Simulation summary

## Y<sub>4</sub>O<sub>3</sub>N<sub>2</sub> (space group Cmcm)
HSE06 hybrid DFT results
calculated minimum direct energy gap: 2.63 eV
calculated energy gap including spin-orbit interaction: 2.23 eV

## TmTiGe (space group P4/nmm)
r2SCAN meta-GGA results
remark: 4f moments left out
net magnetization: 0.2 μB per atom

## Hg<sub>2</sub>Zr<sub>2</sub>Hf<sub>3</sub>C<sub>2</sub>N<sub>2</sub>(0001) surface (space group R-3m)
GGA-PBEsol results
surface formation energy: 1.0 J m-2

## Pb<sub>3</sub>Pd<sub>5</sub>(010) surface (space group C2/c)
r2SCAN meta-GGA results
electron work function: 4.2 eV

## BeZnS<sub>2</sub> (space group Pna2<sub>1</sub>), lithium substitutional on beryllium
the study of a defect (r2SCAN+rVV10, against HSE06's band edges, with one trapped carrier's self-interaction removed) results
formation energy of the defect with the Fermi level at mid-gap, under growth conditions that favour it: -0.39 eV

## Ga<sub>2</sub>Ni<sub>2</sub>Li<sub>2</sub>Si (space group R-3m)
GGA-PBEsol results
elastic shear modulus: 60 GPa
modulus of elasticity in tension: 152 GPa

## Ba3Sr3Mn4Cr2O18 (space group P321)
a learned potential, on slabs that it relaxed and DFT didn't results
area-weighted surface energy of the Wulff shape (MLIP-relaxed slabs, no DFT relaxation): 0.88 J m-2
percentage area of the dominant form in the equilibrium habit, from slabs optimised with a machine-learned interatomic potential and not DFT: 57 %
equilibrium morphology flatness from MLFF-optimised slabs without DFT re-optimisation: 1
elongation of the Wulff construction from slabs optimized with a machine learning interatomic potential but not with DFT: 1.64
Wulff particle sphericity Ψ (surface slabs relaxed by a machine-learning force field, not DFT): 0.91

## Pd<sub>10</sub>Ni<sub>5</sub>Ti<sub>4</sub>Mg (space group P4/m)
r2SCAN meta-GGA results
remark: the magnetic order is undecided
maximum on-site magnetic moment: 0.19 μB
μ<sub>0M</sub>: 0.03 T
absolute DOS spin polarization at E<sub>F</sub>: 56 %
FM stabilisation energy against the most favourable competing order: 3 meV per magnetic atom